According to hybrid DFT (HSE06), a single O2 molecule in an interstitial position in amorphous InGaZnO4 (n-type limit with EF at the CBM, vs. O2 gas) (remark: a learned potential made the glass; not checked against measurements, and a related check on crystals missed; without dispersion) has a standard deviation over sites beside voids of the formation energy (charge 0) of 0.46 eV, a standard deviation over sites beside voids of the formation energy (charge -1) of 0.30 eV and a standard deviation over sites beside voids of the formation energy (charge -2) of 0.32 eV.
At the DFT (r2SCAN) level, an interstitially incorporated O2 molecule in amorphous indium-zinc oxide (In:Zn molar ratio of 1:5) (n-type limit with EF at the CBM, vs. O2 gas) (remark: a learned potential made the glass; not checked against measurements, and a related check on crystals missed; without dispersion) shows a standard deviation over sites beside voids of the formation energy (charge -1) of 0.57 eV and a standard deviation over sites beside voids of the formation energy (charge -2) of 0.67 eV.